First-principles data

Calculations on ZrNbMoIr (F-43m) with HLE17 yield a DOS within ~0.4 eV of E_F of 0.648 states/eV per atom.
With MEAM (force field), we obtain for orthorhombic TiV3 (Cmcm) (remark: doubtful: it relaxed to a cell whose proportions differ from the given one's by over 8%; without LO-TO splitting) a highest Γ-point phonon frequency of 351 cm^-1.
Calculations on the (001) surface of monoclinic V10Mn (C2/m) (4.9 Å film) with r²SCAN (remark: doubtful) yield a DOS within ~0.2 eV of E_F of 0.771 states/eV per atom, a spin polarisation in the vicinity of the Fermi level of -8.96 % and a maximum site-projected spin moment of 2.260 μB.
Calculations on monoclinic Li3Ba2NbN4 (C2/c) with GGA-PBEsol yield a mean atomic volume of 14.9 Å^3/atom.
Calculations on a neutral Ga-on-In antisite (site 1 of 4) in In2Ga2P3As (P1) (32-atom cell) with CAM-B3LYP yield a calculated widest band gap in the vicinity of the Fermi level of 3.742 eV and a calculated energy of the lowest unoccupied state relative to the highest occupied state of 3.742 eV.
With HSE, we obtain for a neutral Ar interstitial in Ba4ZnAl (P4/mmm) (24-atom cell, from the pure elements) (remark: doubtful: it includes the strain energy of another functional's geometry) an energy of formation of 1.57 eV.
Calculations on NaMg2AlSe2S2 (Fmm2) with HSE yield a mean atomic volume of 24.4 Å^3/atom.
With GGA-PBEsol, we obtain for an Au dopant on a Zn site (3-fold site) in monoclinic CdZnSiO4 (Cm) (1 in 4) a net μ_spin per cell of 0.921 μB and a maximum site-projected spin moment of 0.312 μB.
With HSE, we obtain for Na3FeSiCO7 (P21/m) (remark: not the ground state) a maximum site-projected spin moment of 3.941 μB.
With GGA-PBEsol, we obtain for a neutral Al vacancy (site 1 of 3) in CoPtNi3Al3 (P4mm) (32-atom cell, from the pure elements) an energy of formation of 2.44 eV.
Calculations on a neutral Ti vacancy (site 1 of 2) in monoclinic HfTi2SiO8 (P2) (24-atom cell) with DD-r2SCANH (remark: doubtful) yield a calculated widest band gap in the vicinity of the Fermi level of 1.840 eV.
Calculations on a W dopant on a Sn site in tetragonal Sn2TiO4 (P42/mbc) (1 in 8) with GGA-PBEsol (remark: doubtful: the moment doesn't fit the electron count, so bands are partly filled on this k-mesh) yield a net μ_spin per cell of 0.666 μB and a maximum site-projected spin moment of 0.228 μB.
With HSE12s, we obtain for orthorhombic BaPtGaSnGe (Aem2) a calculated E_gap of 0.00 eV.
With HSE, we obtain for rhombohedral Cd2Zn5Te7 (R3m) a calculated widest band gap in the vicinity of the Fermi level of 1.796 eV and a calculated energy of the lowest unoccupied state relative to the highest occupied state of 1.796 eV.
With GGA-PBEsol, we obtain for rhombohedral PdPt3Te3Se5 (R3) (remark: doubtful: differences from other cells or methods may come from unequal k-meshes, smearings or other settings) a bulk elastic modulus of 113 GPa.
With r²SCAN, we obtain for a neutral Zr vacancy (site 1 of 4) in rhombohedral Zr7CrN8 (R-3m) (48-atom cell) a mean radial displacement of the defect's first coordination shell (positive outward) of 0.091 angstrom and a largest host-atom relaxation distance of 0.097 angstrom.